orthorhombic Y2TiO5 in Pnma
functional: an optimally tuned hybrid (PBE-based)
tuned share of exact exchange at short range: 27.3 %
spread of the Wannier function that it's tuned on: 1.22 Å²